{"formula": "BaPbTa15O32", "sg": "R3", "xc": "DFT-r2SCAN", "electronic DOS in a window of about ±0.4 eV centered on the Fermi energy [states/eV per atom]": 0.160}
{"formula": "LaRhGeO", "sg": "P4/nmm", "xc": "MS0", "electronic DOS in a window of about ±0.2 eV centered on the Fermi energy [states/eV per atom]": 0.268}
{"formula": "CaPd4Ga6", "sg": "P-6m2", "xc": "DFT-r2SCAN", "electronic DOS in a window of about ±0.4 eV centered on the Fermi energy [states/eV per atom]": 0.340}
{"formula": "PdAu3In3Sn3", "sg": "P3m1", "xc": "DFT-HSE06", "electronic DOS in a window of about ±0.2 eV centered on the Fermi energy [states/eV per atom]": 0.299}